Simulation summary

With r²SCAN molecular dynamics, we obtain for the recoil ejection of GeH from the surface of Si0.5Ge0.5(100) with OH on each dimer's Si and H on its Ge, alternating sides along the row (kick along the outward normal to the group GeH as a whole, which has 1 Ge-Ge and 2 Ge-Si bonds to the surface and whose Ge lies 2.12 Å below the highest atom, 1.22 nm² cell at 0 K, one trajectory after a recoil of 8.166 eV, the departing fragment being the kicked atoms with any ligands that hung on them, less any that have broken away) a surface-ward force on the departing fragment at 11.8 fs of 3.19 eV/Å, a surface-ward force on the departing fragment at 23.8 fs of 4.19 eV/Å, a surface-ward force on the departing fragment at 38.8 fs of 3.64 eV/Å, a surface-ward force on the departing fragment at 57.32 fs of 1.96 eV/Å, a surface-ward force on the departing fragment at 82.86 fs of 0.69 eV/Å and a surface-ward force on the departing fragment at 112.17 fs of 0.89 eV/Å.
Calculations on the recoil ejection of HfCl from the surface of amorphous HfO2 with 6.7 OH per nm², then modified (OH replaced by Cl: 1.7 per nm²) (kick along the outward normal to the group HfCl as a whole with ligands that it shared with its neighbours, which has 6 Hf-O and 1 Cl-Hf bonds to the surface and whose Hf lies 3.57 Å below the highest atom, 1.19 nm² cell at 0 K, one trajectory after a recoil of 13.71 eV, the departing fragment being the kicked atoms with any ligands that hung on them, less any that have broken away) with r²SCAN molecular dynamics (remark: may be off, as the trajectory didn't conserve energy well; a learned potential made the glass) yield a surface-ward force on the departing fragment at 190.18 fs of 1.21 eV/Å, a surface-ward force on the departing fragment at 238.18 fs of 1.14 eV/Å, a surface-ward force on the departing fragment at 293.65 fs of 0.07 eV/Å, a surface-ward force on the departing fragment at 350.63 fs of -2.02 eV/Å and a surface-ward force on the departing fragment at 409.58 fs of -0.53 eV/Å.
Calculations on the recoil ejection of Cu from the surface of initially clean Cu(100) with 7.9 Cl atoms added per nm² (kick along the outward normal to the Cu atom, which has 8 Cu-Cu and 2 Cu-Cl bonds to the surface and lies 1.66 Å below the highest atom, 1.01 nm² cell at 0 K, one trajectory after a recoil of 6.237 eV, the departing fragment being the kicked atoms with any ligands that hung on them, less any that have broken away) with r²SCAN molecular dynamics yield a surface-ward force on the departing fragment at 107.72 fs of 1.78 eV/Å, a surface-ward force on the departing fragment at 136.91 fs of -0.01 eV/Å, a surface-ward force on the departing fragment at 163.32 fs of -0.22 eV/Å and a surface-ward force on the departing fragment at 189.18 fs of 2.93 eV/Å.
Calculations on the recoil ejection of WH from the surface of initially clean W(110) with 3.5 H atoms added per nm² (recoil of 10.88 eV along the outward normal given to the entire WH group with the ligands it shares with neighbours, 10 W–W and 2 H–W bonds to the surface, W 1.06 Å beneath the top atom, cell area 0.85 nm², 0 K, one trajectory, leaving fragment counted as the kicked atoms and ligands that stayed on, excluding any that detached) with r²SCAN molecular dynamics yield a surface-ward force on the departing fragment at 16.19 fs of 3.45 eV/Å, a surface-ward force on the departing fragment at 31.59 fs of 3.42 eV/Å, a surface-ward force on the departing fragment at 51.39 fs of 3.73 eV/Å, a surface-ward force on the departing fragment at 71.19 fs of 3.60 eV/Å, a surface-ward force on the departing fragment at 97.04 fs of 2.77 eV/Å and a surface-ward force on the departing fragment at 131.55 fs of 2.01 eV/Å.